Calculated properties

crystal & symmetry & system & theory & remark & ⁷³Ge isotropic HF parameter a [MHz] & anisotropic ⁷³Ge hyperfine coupling constant b (A∥ = a + 2b) [MHz] \\
\hline
diamond-cubic Ge & Fd$\bar{3}$m, #227 & substitutional Cu, at the measured lattice, charge -2, spin 1/2, about Cs symmetry, nucleus: Ge with 4 Ge at 2.45 to 2.46 Å, 2.46 Å from the atom with the most spin, mean of 2 alike & HSE06 & probably depends on the cell's size; sensitive to the k-mesh; the isotropic part lacks core polarization & -6.35 & -1.65 \\